DFT results

With r2SCAN+rVV10, we obtain for the reaction Zn-O + H2O → Zn-OH + H-O of one molecule with one Zn-O bond in Zn₂SiO₄ in non-crystalline form (at one 2.09 Å bond picked for a low product, with the attacked Zn bonded to 4 O, and the leaving O to 1 Si and 2 Zn at angles of 97° and 137° to the bond, at the transition state) (remark: a learned potential made the glass; a higher saddle may lie on the way) an interatomic distance from the attacked Zn center to the leaving-group O of 2.89 angstrom, an internuclear distance r between the attacked zinc and the oxygen of the attacking molecule of 1.92 angstrom, an O–H distance (O from the molecule, H the transferred atom) of 1.34 angstrom and a separation between the departing oxygen and the hydrogen being transferred of 1.11 angstrom.